HfPtPdCu in #119
functional: PBEsol
average DOS within approximately ±0.2 eV of the Fermi level: 0.358 states/eV per atom
mean Fermi velocity ⟨vF⟩: 5.578 10⁵ m/s
Hill shear modulus: 78.94 GPa
modulus of elasticity (Hill average): 209.8 GPa
elastic stiffness constant C11: 259.4 GPa
elastic stiffness constant C12: 177.5 GPa

CoAl3 in P4/mmm, on the lattice of TiAl3
functional: WC
average DOS within approximately ±0.2 eV of the Fermi level: 0.494 states/eV per atom
mean Fermi velocity ⟨vF⟩: 5.828 10⁵ m/s

Sc3TiAu4 in #123, with the lattice vectors of Sc3TiIr4
functional: WC
average DOS within approximately ±0.2 eV of the Fermi level: 0.897 states/eV per atom

Ti3Sn in Pm-3m, +1.6% biaxial strain in the (001) plane, other dimensions held
functional: r2SCAN+SOC
average DOS within approximately ±0.2 eV of the Fermi level: 1.292 states/eV per atom
mean Fermi velocity ⟨vF⟩: 2.053 10⁵ m/s
E(ε) − E(0): 6.950 meV atom⁻¹
mean biaxial stress (tension positive): 3.791 GPa

epsilon-iron, shear strain of +0.75% between the [0001] and [1-100] directions
functional: HSE06
average DOS within approximately ±0.2 eV of the Fermi level: 0.791 states/eV per atom
mean Fermi velocity ⟨vF⟩: 5.399 10⁵ m/s
E(ε) − E(0): 0.347 meV atom⁻¹
τ_shear: 1.536 GPa

BaAu3Ga in #107, with the lattice vectors of BaAu3Si
functional: TM
average DOS within approximately ±0.2 eV of the Fermi level: 0.469 states/eV per atom

LaCu2Al in #194
functional: MS0
average DOS within approximately ±0.2 eV of the Fermi level: 0.846 states/eV per atom

Pb2Ge3 in #166, with the lattice vectors of Sn2Ge3
functional: HSE06
average DOS within approximately ±0.2 eV of the Fermi level: 0.139 states/eV per atom

Ba2SrSb2AsP3 in #8
functional: r2SCAN
average DOS within approximately ±0.2 eV of the Fermi level: 0.134 states/eV per atom

sodium ozonide (NaO3) in #4
functional: LDA
average DOS within approximately ±0.2 eV of the Fermi level: 1.134 states/eV per atom

SnGe in #53, uniaxially strained by +1% along [010]
functional: MS-B86bl
average DOS within approximately ±0.2 eV of the Fermi level: 0.090 states/eV per atom

ScAu3Al2 in #123
functional: HISS
average DOS within approximately ±0.2 eV of the Fermi level: 0.255 states/eV per atom